Calculated properties

HSE06-D3(BJ)//r²SCAN+rVV10 run on hydroxylated rutile SnO2(110) with 4.7 on-top OH and 4.7 bridging OH per square nanometre, reaction O-ZnEt* + H2O → O-Zn(OH)* + C2H6 (co-reactant's ligand exchange; following O-H* + ZnEt2 → O-ZnEt* + C2H6; the grafted Zn is bonded to one O and one OH of the surface), surface supercell of 1.29 nm² (remark: r2SCAN+rVV10 missed its lab check on barriers; a lower path may exist; sensitive to the slab's thickness) finished: activation barrier from the adsorbed state = 1.13 eV, relative energy of the transition state (zero = separated reactants) = 0.28 eV
rev-vdW-DF2//r²SCAN+rVV10 run on α-quartz SiO2(10-10) at a vicinal silanol density of 7.6 nm⁻², reaction O-H* + AlMe3 → O-AlMe2* + CH4 (first ligand exchange), surface supercell of 1.31 nm² (remark: r2SCAN+rVV10 missed its lab check on barriers) finished: activation barrier from the adsorbed state = 0.34 eV, relative energy of the transition state (zero = separated reactants) = -0.59 eV, reverse activation barrier measured from the adsorbed final state = 2.15 eV
r²SCAN+rVV10 run on (2×1)-reconstructed Ge(100) surface with each dimer atom capped by a single F, etch step (*Ge)GeF3 + H2O(g) → *GeH + GeF3(OH)(g) (H2O breaking the last Ge-Ge back bond; once the site has reacted with 2 F2), in-plane cell area of 1.28 nm² (remark: this method missed its lab check on barriers; a barrierless path may exist; a higher saddle may lie on the way; other bonds change too; the saddle covers only a later part of the step) finished: energy barrier from the adsorbed reactants to the transition state = 1.66 eV, transition state energy E_TS referenced to the free reactants = 0.70 eV
rev-vdW-DF2//r²SCAN+rVV10 run on AlOF in the amorphous phase, ligand transfer F* + CCl4 → Cl* + CFCl3, which hands Cl to a top Al atom (originally bonded to 4 F and 2 O), cell area 1.39 nm² (remark: r2SCAN+rVV10 missed its lab check on barriers; a higher saddle may lie on the way; one site of one small amorphous model; the starting site has a lower form) finished: intrinsic activation energy (relative to the adsorbed reactant) = 1.17 eV, apparent activation barrier relative to the separated reactants = 0.73 eV, activation energy of the reverse reaction, measured from an intermediate = 0.04 eV